Compound  Symmetry  System  Method  Remark  Result  expt.
Ti2VMo2  R-3m  -  DFT-PBEsol  -  volume 15.0 Å³ per atom  -
TiW₂Mn (100) surface  P4/nmm  6.5 Å thick film  DFT-r2SCAN  doubtful: a missing or small moment may come from starting with too little spin, or none  surface energy 3.20 J/m²  -
Fe₂PtPdNi₂ (110) surface  P4/mmm  11.1 Å thick film  DFT-r2SCAN  -  work function 4.75 eV  -
InBiO₄ (100) surface  Cmmm  10.2 Å thick film  WC  -  work function 7.17 eV  -
BaAg₂Bi₂  P4/nmm  -  DFT-PBEsol  without LO-TO splitting  highest zone-center phonon frequency 144 cm⁻¹  -
ReSeTe  F4̄3m  -  MACE-MPA-0 (machine-learned potential)  -  formation energy -0.30 eV per atom  -
MoO₃ (molybdenum trioxide)  Pnna  neutral Li in an interstitial position (Liᵢ), 32 atoms per supercell  DFT-PBEsol  -  calculated widest gap near the Fermi level 1.623 eV; calculated gap between filled and empty levels 0.000 eV  undoped MoO3 (α, orthorhombic, Pnma): optical gap = 3.1 eV (powder, 298 K, approximate, UV-Vis diffuse reflectance)
Mg₂CdTeO₆  R3  neutral Te vacancy (V_Te), relative to the pure elements, supercell of 40 atoms  DFT-HSE06  doubtful: it includes the strain energy of another functional's geometry  formation energy 12.45 eV  -
TiV₂Sn  P4₂/mmc  -  r²SCAN+SOC  -  formation energy -0.14 eV per atom  -
Sn₂Ge₇C₃  Cm  -  DFT-r2SCAN  -  density of states within about 0.4 eV of the Fermi level 0.055 states/eV per atom  -
alpha-BiSeO₃Cl  -  -  r²SCANh  -  calculated widest gap near the Fermi level 4.807 eV; calculated gap between filled and empty levels 4.807 eV  -
perovskite lanthanum yttrium oxide  -  -  DFT-HSE06  -  calculated widest gap near the Fermi level 6.323 eV; calculated gap between filled and empty levels 6.323 eV  -
CdS (cadmium sulfide)  P4₂/mnm  -  GW (G0W0 from r²SCAN)  -  calculated band gap 2.34 eV  CdS (hexagonal): band gap = 2.5 eV (direct, bulk)
PtPd (112̄0) surface  P6̄m2  9.5 Å thick film  DFT-HSE06  doubtful  density of states within about 0.2 eV of the Fermi level 1.207 states/eV per atom  -
Zr₃Fe₂Ir (110) surface  P4/mmm  9.0 Å thick film  DFT (LDA)  -  calculated band gap 0.00 eV  -
Pd₃Cu₁₃  Amm2  neutral Pd on the Cu site (Pd_Cu) (site 5 of 7), 32 atoms per supercell  DFT (LDA)  -  density of states within about 0.4 eV of the Fermi level 0.322 states/eV per atom  -
Ca₂AlGeAs (010) surface  P2₁/m  16.9 Å thick film  DFT-HSE06  -  calculated smallest direct gap 1.082 eV  -
TiTaO4  P21/c  (010) surface, 9.4 Å film  HSE12s  -  largest spin moment on one atom 0.750 μB  -
Rh₂WO₆  P4₂/mnm  -  DFT-r2SCAN  -  lattice constant a 4.619 Å; lattice constant c 9.094 Å  -
MnFe₈Pt₂Pd  Pm  neutral N in an interstitial position (Nᵢ), relative to the pure elements, supercell of 24 atoms  DFT-r2SCAN  not the ground state; doubtful: it includes the strain energy of another functional's geometry  formation energy 0.12 eV  -
BaAg2Sb2  Cmme  La substituting for Ba, 1 in 6  r²SCAN+SOC  -  density of states within about 0.4 eV of the Fermi level 0.255 states/eV per atom  -
ZnGa₄GeN₆  Cm  substitutional Si impurity at the Ga site (Si_Ga) (site 1 of 2), 1/12 substitution  PET-OMat-S (machine-learned potential)  -  substitution energy -0.61 eV  -
Ga₄Al₃N₇  Cm  -  DFT-HSE06  -  calculated widest gap near the Fermi level 3.992 eV; calculated gap between filled and empty levels 3.992 eV  -
CaAlSiH (112̄0) surface  P3m1  6.2 Å thick film  DFT-PBEsol  -  surface energy 1.10 J/m²  -
TaWAu  -  (100)-oriented slab, around 8 angstroms thick, outermost gold swapped out for silver  DFT-HSE06  -  work function 4.07 eV  -
In₂AlGa₅As₆Sb₂  Pm  small pair separation  DFT-HSE06  -  calculated widest gap near the Fermi level 0.261 eV; calculated gap between filled and empty levels 0.261 eV  -
BeZn₂Se₂Te (112̄0) surface  P3m1  6.0 Å thick film  HSE12s  -  electron affinity 3.55 eV  -
Y₃AuAl₃Ge₂ (101̄0) surface  P6̄2m  6.0 Å thick film  r²SCAN+SOC  -  work function 2.95 eV  -
Ga₂Al₂As₃Sb  Cmm2  neutral As vacancy (V_As) (site 2 of 2), 32 atoms per supercell  DFT-r2SCAN  -  mean outward shift of the defect site's first shell of neighbours -0.291 Å; largest shift of a host atom 0.542 Å  -
HfZrCS  P-3m1  -  MS-B86bl  -  density of states within about 0.4 eV of the Fermi level 0.212 states/eV per atom  -
CuPSe  Pnma  substitutional Ni impurity at the Cu site (Ni_Cu), 1/8 substitution  DFT-HSE06  -  substitution energy 0.41 eV  -
Cs₂NaNbOF₅  I4mm  neutral interstitial Na (Naᵢ), 30 atoms per supercell  DFT-r2SCAN  doubtful: the average over energy may be far from the value at the Fermi level itself, and can even change the other way  density of states within about 0.4 eV of the Fermi level 0.268 states/eV per atom  -